Calculated properties

formula  space group  case  theory  result
orthorhombic rubidium lithium oxide RbLiO(110) surface  Pnma  t$_{film}$ = 9.2 Å  N12-SX  calculated band gap 1.67 eV
ZnS2C2O6F6  R-3  sheet, 2 layers  r2SCAN+D3(BJ)  energy of cleavage 0.13 J/m^2
Heusler MnCo2Ge  -  substitutional Y impurity at the Mn site, 1 in 8  r²SCAN  electronic DOS in a window of about ±0.4 eV centered on the Fermi energy 0.393 states/eV per atom; degree of spin polarisation around E$_{F}$ 50.23 %; cell spin magnetic moment 36.21 μB; maximum local spin moment 3.376 μB
rhombohedral strontium hafnate  R$\bar{3}$c  Sb dopant on a Hf site (Sb$_{\mathrm{Hf}}$), 1 in every 6 substituted  MS-PBEl  cell spin magnetic moment 1 μB; maximum local spin moment 0.287 μB